{"compound": "isolated W adatom on Cu(111) whose top layer contains Ge at a fraction of 1/4", "method": "transition-state theory on r²SCAN+rVV10", "remark": "not checked against measurements; the adatom is metastable, as it's lower once it enters or rearranges the surface; functionals disagree on its spin; the added element's arrangement is assumed; the prefactor is assumed, and may be tenfold off; only a scale, as the barrier is under 3 kT", "adatom-surface atom exchange rate per path at 400 °C [s⁻¹]": 1e+12}